First-principles data

| Compound | Space group | System | Method | Remark | Binding energy to the dislocation in charge state +1 (positive = attractive) [eV] |
|---|---|---|---|---|---|
| silicon carbide | F-43m, #216 | F_i at the Si core of the Lomer edge dislocation, Burgers vector 1/2⟨110⟩, line along ⟨110⟩, glide plane (001), core structure: 5/7 ring, one defect per 12.3 Å of line | r²SCAN | this method missed its lab check in Si; the crystal between the cell's cores is strongly sheared | 4.95 |
| silicon | Fd-3m, #227 | interstitial Co at the perfect screw dislocation, Burgers vector 1/2⟨110⟩, line along ⟨110⟩, core structure: glide set, reconstructed with a double period, one defect per 15.4 Å of line | dielectric-dependent r²SCAN hybrid on r²SCAN geometries | the same calculation in r2SCAN missed its lab check; for the charge and state that HSE06 prefers; the clean core has a lower form, which was corrected for | 0.08 |